BN, recoiling B atom, hexagonal BN structure, bonded to 3 N, 192-atom cell at 0 K, at r2SCAN+rVV10's lattice, kicked about 3° off [10-10], 59° from pointing at a bonded neighbour, on a line that passes 0.1 Å from the N atom 2.9 Å ahead by r2SCAN molecular dynamics => maximum kinetic energy of any atom other than the PKA at a recoil energy of 35.7 eV 9.8 eV, maximum kinetic energy of any atom other than the PKA at a recoil energy of 42.8 eV 14.7 eV, maximum kinetic energy of any atom other than the PKA at a recoil energy of 51.4 eV 20.3 eV, maximum kinetic energy of any atom other than the PKA at a recoil energy of 61.6 eV 28.3 eV, maximum kinetic energy of any atom other than the PKA at a recoil energy of 67.5 eV 32.8 eV, maximum kinetic energy of any atom other than the PKA at a recoil energy of 74 eV 37.4 eV
IGZO, primary O recoil, layered, ordered Ga/Zn sites, lattice constants b < a < c, 2 Ga + 2 Zn neighbours, 182 atoms, T = 0 K, PKA direction [1 -0.3 -0.75], 42° from the nearest bond direction, impact parameter 0.3 Å on the O atom 2.6 Å along the path by r2SCAN molecular dynamics (remark: may be off, as a trajectory didn't conserve energy well) => maximum kinetic energy of any atom other than the PKA at a recoil energy of 22.6 eV 7.6 eV, maximum kinetic energy of any atom other than the PKA at a recoil energy of 24.8 eV 9.6 eV